S added to a Ga dangling bond backed by two As and one O, near the interface between Al₂O₃ and the cation-terminated (001) face of In₀.₅Ga₀.₅As, 0.4 Å from interface 1 into the In₀.₅Ga₀.₅As, whose upper (001) face is cation-terminated and abuts Al₂O₃ by HSE06 (remark: one site in one model; the site was built around H, so may be tight; a lower structure may be missing; the passivant also bonds to other atoms; not checked against measurements) → S binding energy at fixed charge state q = +1 (free-atom reference, positive = bound) 3.39 eV, S binding energy at fixed charge state q = 0 (free-atom reference, positive = bound) 3.35 eV, S binding energy at fixed charge state q = -1 (free-atom reference, positive = bound) 4.44 eV, S binding energy E_b (free-atom reference, E_F at the In₀.₅Ga₀.₅As VBM, positive = bound) 3.39 eV, binding energy with respect to free atomic sulfur for a mid-gap Fermi level in In₀.₅Ga₀.₅As (positive means favourable) 3.39 eV, S binding energy E_b (free-atom reference, positive if bound, E_F at the In₀.₅Ga₀.₅As CBM) 3.69 eV
Si dangling bond (backed by two O and one Si) with added S near the interface of SiO2 on Si(001) (model 2), a-SiO₂ side of interface 1, d = 0.9 Å by r2SCAN (remark: one site in one model; a nearby site is lower; a lower state of another sort isn't counted; the site was built around H, so may be tight; a lower structure may be missing; the passivant also bonds to other atoms; includes a wider rearrangement of the stack; its rebonding leaves an atom further out short of a bond; not checked against measurements) → S binding energy at fixed charge state q = 0 (free-atom reference, positive = bound) 4.06 eV